Computed values

Ag2MgGeSe4 in I-4, #82 (+0.8% axial strain in the [100] direction) was studied in PBEsol, where its atomic volume equals 25.2 Å^3/atom.
Within HISS+SOC, Sc3Se2S2 in C2/m is found to have an atomic volume of 21.1 Å^3/atom.
Within AM05, intermetallic CoIrPt4 in C2/m, #12 (remark: doubtful: it includes the strain energy of another functional's geometry) is found to have an alloy formation enthalpy from the Immm parent compounds IrPt2 and CoPt2 of -8.827 meV/atom.
intermetallic Ti4AuZn in P4/mmm, #123 (in the Ti4NiZn lattice) was studied in vdW-DF3-opt2, where its N(E) within ~0.2 eV of E_F equals 0.659 states/eV per atom.
Within HLE17, Hg5Cd3S6Se2 in P3m1, #156 is found to have an electron effective mass of 0.08 m_e.
Within PBEsol, the sodium lithium oxide Na7LiO4 in P-43m, #215 is found to have a formation enthalpy of -1.26 eV atom⁻¹.
Within r2SCAN, intermetallic Mn2Co3Ga in Cmmm, #65 is found to have a magnetic moment of 1.41 μ_B/atom.
Within HSE06+D3(BJ), N in C2/c, #15 (remark: doubtful: it relaxed to a cell whose proportions differ from the given one's by over 8%) is found to have an atomic volume of 20.9 Å^3/atom.
Within PET-OMat-S+D3(BJ) (machine-learned potential), Sc2O2BrI in P4mm, #99 (remark: without LO-TO splitting) is found to have a highest phonon wavenumber at q = 0 (without LO–TO splitting) of 561 cm^-1.
the cobalt aluminum silicide Co4Al3Si in P4/mmm, #123 was studied in r2SCAN (remark: without LO-TO splitting), where its highest phonon wavenumber at q = 0 (without LO–TO splitting) equals 421 cm^-1.
Within PET-OMAD-S (machine-learned potential), intermetallic RhPtCu4 in P4/mmm, #123 (remark: without LO-TO splitting) is found to have a highest phonon wavenumber at q = 0 (without LO–TO splitting) of 253 cm^-1.
Within PET-OMAD-S+D3(BJ) (machine-learned potential), TiCdSO6 in P312, #149 is found to have an elastic modulus C44 of 40.95 GPa, a Voigt-Reuss-Hill Poisson ratio ν_VRH of 0.328, a polycrystalline longitudinal sound velocity of 6.661 km s⁻¹, a v_t (polycrystal) of 3.368 km s⁻¹ and a Debye temperature derived from elastic moduli of 512.4 K.